Crystal  Symmetry  System  Method  Remark  Surface energy γ [J m-2]
Hf₈C₂N₃(110) surface  C2/m, No. 12  11.0 Å film  DFT (PBEsol)  -  2.4
Ru₂Ni(001) surface  Cmcm, No. 63  10.5 Å film  rVV10  doubtful: it includes the strain energy of another functional's geometry  2.5
TiRuAgAl  I-4m2  (100) surface, 5.6 Å film  DFT (r2SCAN)  -  1.9
high-temperature BaSiO₃(001) surface  -  12.4 Å film  rigid-ion Morse (force field)  -  0.5
ordered BaSe₀.₅Te₀.₅(110) surface  P4/mmm, No. 123  13.5 Å film  hybrid DFT (HSE06)  -  0.3
La2IrAg  R-3m  (11-20) surface, 12.6 Å film  DFT (r2SCAN)  -  0.9
YH₂Cl(112̄0) surface  P6/mmm, No. 191  3.8 Å film  DFT-LDA  doubtful: it includes the strain energy of another functional's geometry  0.6
BaAuSn  P63/mmc  (11-20) surface, 4.7 Å film  rev-vdW-DF2  doubtful: it includes the strain energy of another functional's geometry  0.7
VRh(110) surface  P4/mmm, No. 123  9.5 Å film  SevenNet-0 (machine-learned potential)  -  2.4
ZrMnGe₂(101) surface  P4/nmm, No. 129  10.4 Å film  DFT (PBEsol)  -  1.9
Pd₆Cu₂Ge(001) surface  C2/m, No. 12  15.4 Å film  DFT (r2SCAN)  -  1.8
Ti4WGe3  I4/mcm  (101) surface, 6.8 Å film  optB88-vdW  doubtful: it includes the strain energy of another functional's geometry  2.0